DFT results

r2SCAN gives Al2 Pd2 Sc1 Zn1 [P-3m1, #164] a ρλ along the worst axis of 13.7 ×10⁻¹⁶ Ω m².

r2SCAN predicts that Ti7 Zn3 [C2/m, #12] has a ρλ along the worst axis of 49.1 ×10⁻¹⁶ Ω m².

r2SCAN predicts that Co2 Cu1 Hf3 [Cmmm, #65] has a ρλ along the worst axis of 17.8 ×10⁻¹⁶ Ω m² and a current spin polarization of 64 %.

r2SCAN gives NbPdZn [Cmcm] a ρλ along the worst axis of 15.1 ×10⁻¹⁶ Ω m².

r2SCAN gives Ta5Fe4Ru [P4/mmm] a ρλ along the worst axis of 20.0 ×10⁻¹⁶ Ω m² and a current spin polarization of 54 %.

r2SCAN predicts that Mn1 Pt5 [P-62m, #189] has a ρλ along the worst axis of 10.4 ×10⁻¹⁶ Ω m².

r2SCAN predicts that Rh1 Ru5 Y6 [Immm, #71] has a ρλ along the worst axis of 12.4 ×10⁻¹⁶ Ω m².

r2SCAN predicts that Sr2LaMg9 [R-3m] has a ρλ along the worst axis of 21.5 ×10⁻¹⁶ Ω m².

r2SCAN predicts that Ir1 La1 O1 P1 [P4/nmm, #129] has a ρλ along the worst axis of 450 ×10⁻¹⁶ Ω m².

r2SCAN predicts that La3ZrAl8 [R3m] has a ρλ along the worst axis of 39.4 ×10⁻¹⁶ Ω m².

r²SCAN+rVV10 predicts that Na2PuCdSb2 [Pmc21] has a ρλ along the worst axis of 146 ×10⁻¹⁶ Ω m² and a current spin polarization of 21 %.

r2SCAN predicts that Ir3 Ni1 Sb8 [P2/m, #10] has a ρλ along the worst axis of 48.2 ×10⁻¹⁶ Ω m².

r2SCAN predicts that Ga1 Mg5 Sn4 [P4/mmm, #123] has a ρλ along the worst axis of 14.7 ×10⁻¹⁶ Ω m².

r2SCAN gives Co1 Ga4 Ir3 [I4/mmm, #139] a ρλ along the worst axis of 27.3 ×10⁻¹⁶ Ω m².

r2SCAN gives LuAg4 [I4/m] a ρλ along the worst axis of 16.7 ×10⁻¹⁶ Ω m².

r2SCAN predicts that LaMg2Pd [Cmcm] has a ρλ along the worst axis of 44.3 ×10⁻¹⁶ Ω m².

r2SCAN gives Ag2 Mg3 Y3 Zn1 [P-62m, #189] a ρλ along the worst axis of 30.2 ×10⁻¹⁶ Ω m².

r2SCAN gives Ir6 Ni1 Rh5 [Immm, #71] a ρλ along the worst axis of 6.62 ×10⁻¹⁶ Ω m² and a current spin polarization of -33 %.

r²SCAN+rVV10 gives CuAsBr [R-3m] a ρλ along the worst axis of 757 ×10⁻¹⁶ Ω m².

r2SCAN gives Al6 Au1 Cu1 La2 [P4mm, #99] a ρλ along the worst axis of 28.0 ×10⁻¹⁶ Ω m².

r²SCAN+rVV10 gives Bi1 Ga4 Sb2 Te1 [I-42m, #121] a ρλ along the worst axis of 32.9 ×10⁻¹⁶ Ω m².

r2SCAN gives Al5 Co2 Hf2 Pd1 [P4/mbm, #127] a ρλ along the worst axis of 23.1 ×10⁻¹⁶ Ω m².

r2SCAN gives Ho1 Zn3 [Pnma, #62] a ρλ along the worst axis of 24.9 ×10⁻¹⁶ Ω m².

r2SCAN predicts that SrAuZn11 [C2/m] has a ρλ along the worst axis of 15.6 ×10⁻¹⁶ Ω m².